crystal & symmetry & case & method & E$_{vac}$ − E$_{CBM}$ [eV] \\
\hline
Ba$_{2}$MgB$_{2}$S$_{6}$ & No. 12 & (100) surface plane, slab thickness = 9.9 Å & hybrid DFT (HSE06) & 2.08 \\